Simulation summary

Q: What does GGA-PBEsol give for WCd$_3$N$_4$ (I-42m)?
A: The lowest ω$_{opt}$(Γ) (< 0 if imaginary) is 86.53 cm^-1, the average κ$_L$ at room temperature is 12.18 W/m·K, the κ$_L$ perpendicular to c at room temperature is 12.48 W/m·K and the direction-averaged lattice contribution to the thermal conductivity at room temperature with every element isotopically pure is 12.48 W/m·K.